Simulation summary

Formula, System, Functional, Remark, Shift in adsorption energy vs. the clean surface (positive if weaker) [eV]
Ru(PF3) on CO/Ru(0001) at a precoverage of 5.9 CO/nm², cell cross-section 1.02 nm^2, RPBE//rev-vdW-DF2, the same calculation in rev-vdW-DF2 missed its lab check on clean surfaces; a bond is so stretched that an adsorbate may be little more than its pieces; a ligand is bound by another atom than usual, 0.63
MoO2Cl2 on Si-precovered Mo(110) (16.9 Si/nm²), cell cross-section 1.12 nm^2, r2SCAN+rVV10//rev-vdW-DF2, "the same calculation in rev-vdW-DF2 missed its lab check on clean surfaces; the surface itself rearranges; the layer rearranges into a higher form than its reference, and a lower one may exist; a ligand has nearly left the adsorbed molecule; it may split as it lands", 3.58